First-principles data

In experiments on YTaO4 (phase not stated), the optical gap is 5.0 eV (luminescence excitation spectrum). With LDA, we obtain for yttrium tantalate (YTaO₄) [P-4m2] a calculated band gap of 2.27 eV. Calculations on Tl2Ga2SbBi3 [Pm] with WC yield a D(E) averaged from about 0.2 eV below to about 0.2 eV above EF of 0.481 states/eV per atom.